r²SCAN+rVV10 run on β-Si3N4(0001) with 6.0 NH2 and 6.0 NH per nm², band of the umbrella of CH3 bonded to C (mixed with the wag of CH2 bonded to C and N; 2 modes per cell) at the reacting site before the step N-Hf(NH2)(NEtMe)2* + NH3 → N-Hf(NH2)2(NEtMe)* + HNEtMe (earlier: Hf(NEtMe)4 binds at N-H and loses NEtMe as HNEtMe, then NH3 replaces the grafted group's NEtMe with NH2, releasing HNEtMe), 1.5 nm² cell (remark: such values missed their lab check in r2SCAN+rVV10) finished: harmonic wavenumber of the band's lowest mode = 1367 cm-1, harmonic wavenumber of the band's highest mode = 1378 cm-1
r²SCAN+rVV10 run on hydroxyl-covered (0001) face of alpha-Al2O3 with 15.3 bridged OH groups/nm², band of the bend of OH bonded to two Al (the lower in wavenumber of 2 such; 2 modes per cell) at the reacting site before the step O-H* + RuCp2 → O-Ru(C5H5)* + CpH, lateral cell size 1.4 nm² (remark: such values missed their lab check in r2SCAN+rVV10; less sure, as it couples to atoms that were held) finished: harmonic wavenumber of the band's lowest mode = 776 cm-1, harmonic wavenumber of the band's highest mode = 804 cm-1
r²SCAN+rVV10 run on α-cristobalite SiO2(101) with a single-silanol density of 4.9 nm⁻², band of the antisymmetric deformation of CH3 bonded to In (4 modes per cell) at the reacting site after the step Hf-O-H* + InMe3 → Hf-O-InMe2* + CH4 (earlier: HfCl4 binds at O-H and loses Cl as HCl, then H2O replaces the grafted group's Cl with OH, releasing HCl (three times)), lateral cell size 1.6 nm² (remark: such values missed their lab check in r2SCAN+rVV10; the product may have lower forms) finished: harmonic wavenumber of the band's lowest mode = 1437 cm-1, harmonic wavenumber of the band's highest mode = 1450 cm-1
r²SCAN+rVV10 run on InP(110) (bare), band of the antisymmetric deformation of CH3 bonded to Si (mixed with the antisymmetric deformation of CH3 bonded to N; 7 modes per cell) at the reacting site after the step SiMe3(NMe2) → SiMe3* + NMe2*, lateral cell size 1.5 nm² (remark: the product may have lower forms) finished: harmonic wavenumber of the band's lowest mode = 1419 cm-1, harmonic wavenumber of the band's highest mode = 1453 cm-1
r²SCAN+rVV10 run on otherwise clean Si0.25Ge0.75(001)-2×1, band of the bend of SiH bonded to two Ge and Si (4 modes per cell) at the reacting site before the step H* + H* → H2(g) (at the two atoms of one dimer (Si-H and Si-H)), 2.5 nm² cell finished: harmonic wavenumber of the band's lowest mode = 591 cm-1, harmonic wavenumber of the band's highest mode = 623 cm-1